First-principles data

r2SCAN predicts that Ga2B3N4As [R3m] (+2.4% biaxial strain in the (0001) plane) has an electronic density of states near the Fermi level (within about 0.2 eV) of 0.117 states/eV per atom.